Simulation summary

Formula; Symmetry; Case; Functional; Remark; Step binding energy (most stable step site vs. most stable terrace site, positive if the step is favored) [eV]; Shift in step-edge energy per unit length for terrace-to-step transfer of germanium [meV/Å]; log10 enrichment factor of the preferred step site over the preferred terrace site from dilute-limit Boltzmann statistics at 25 °C; log10 enrichment factor of the preferred step site over the preferred terrace site from dilute-limit Boltzmann statistics at 200 °C; log10 enrichment factor of the preferred step site over the preferred terrace site from dilute-limit Boltzmann statistics at 400 °C
Cu (copper); No. 225; foreign Ge atom on the (111) crystal face, close-packed A step (square microfacet), unreconstructed vicinal (557) surface, terrace width 12.4 Å, one Ge per 7.6 Å of step length; GGA-PBEsol; "the same calculation in r2SCAN+rVV10 missed its lab check; sensitive to the k-mesh"; 0.13; -17; 2.2; 1.4; 1.0